Computed values

With rev-vdW-DF2, we obtain for subsurface O interstitial in Ru(10-10) (1.4 O nm⁻², minimum-energy site for 2.15 Å ≤ depth ≤ 4.3 Å) a vibrational frequency of O in the fixed host (lowest of three modes) of 603 cm⁻¹, a vibrational frequency of O in the fixed host (middle of three modes) of 624 cm⁻¹ and a vibrational frequency of O in the fixed host (highest of three modes) of 716 cm⁻¹.
With optB88-vdW//r²SCAN+rVV10, we obtain for the reaction Ta(NMe2)5 → Ta(NMe2)4* + NMe2* (Ta(NMe2)5 = pentakis(dimethylamido)tantalum) on amorphous Al2O3 film surface with an areal OH density of 7.2/nm² (surface cell area 1.11 nm²) (remark: r2SCAN+rVV10 missed its lab check on barriers; a higher saddle may lie on the way; a lower path may exist; crowded by its periodic images; one patch of a glass that a learned potential made; other bonds change too; the slab has a lower form) a transition-state energy (relative to the separated reactants) of 1.07 eV.
With r²SCAN+rVV10, we obtain for a Se atom (in HSe; bonded to H, and to Si and Co of the surface) of reacted H2Se (split into HSe (on Co and Si) and H (on Co)) on bare CoSi2(111), ending in a Si-Co-Si trilayer (coverage 0.91 per nm²) (remark: other products may be lower) a bond length Se-H of 1.48 Å, a bond length Se-Si (to the surface) of 2.36 Å, a bond length Se-Co (to the surface) of 2.45 Å and a height above the adsorbate-free surface's top heavy atom of 1.8 Å.
Calculations on a freestanding (-101)-oriented monoclinic HfO2 (P21/c) thin film with a thickness of 8 cation layers (both in-plane lattice parameters strained by +1.5%, bare faces) with HSE06 on r²SCAN+rVV10 geometries (remark: not checked against measurements; the k-mesh can miss a band edge) yield an ionisation energy (mean of both faces) of 7.33 eV, an electron affinity (mean of both faces) of 1.51 eV and a calculated band gap (counting any surface states) of 5.82 eV.
With r2SCAN, we obtain for wurtzite GaN with 16.7% Zn and 16.7% Zr on the cation sublattice ((0001) film, equibiaxial strain 0%, one SQS realization (Ga32Zn8Zr8N48), single polarization domain) (remark: not checked against measurements) an elastic constant C11 of 290 GPa, an elastic constant C12 of 133 GPa, an elastic constant C13 of 112 GPa, an elastic constant C33 of 267 GPa and an elastic constant C44 of 76 GPa.
With scalar-relativistic r²SCAN, we obtain for an isolated Cd⁰–Sn⁰ atom pair (lowest state found, V(r)/(Z_1Z_2e²/4πε_0r)) (remark: not checked against measurements) a screening function (0.8 Å apart) of 0.0155, a screening function (0.9 Å apart) of 0.0110, a screening function (1 Å apart) of 0.00798, a screening function (1.1 Å apart) of 0.00576, a screening function (1.2 Å apart) of 0.00406 and a screening function (1.3 Å apart) of 0.00283.
With rev-vdW-DF2//r²SCAN+rVV10, we obtain for BuSH adsorbed on bare Cu2O(111) (adsorbed without dissociation, 0.81/nm²) (remark: not checked against measurements) an adsorption energy (negative if bound) of -1.59 eV.
Calculations on the reaction OH(surface) + HCl(g) → Cl(surface) + H2O(g) on hydroxylated bixbyite In2O3(111) with a bridging OH coverage of 3.4 per nm², in which 1.1 OH per nm² have been replaced by Cl (1.78 nm² supercell) with RPBE//r²SCAN+rVV10 (remark: not checked against measurements) yield a mean reaction energy (from zero up to this coverage) of -0.86 eV and a mean reaction energy (from 0.6 per nm² up to this coverage) of -0.85 eV.